First-principles data

According to HSE06 ΔSCF on r2SCAN geometries, the Sb–F complex (Sb_Si–F_i) in zinc-blende Si0.5Ge0.5 (an ordered alloy, charge 0, atom: Sb with 1 F at 2.57 Å and 4 Ge at 2.59 to 2.64 Å, part of the defect) (remark: such values missed their lab check, which had only other elements; one k-point can split like atoms by about 0.3 eV) has a Sb 3d XPS chemical shift vs. Sb on the Si site (q = +1) of -0.37 eV.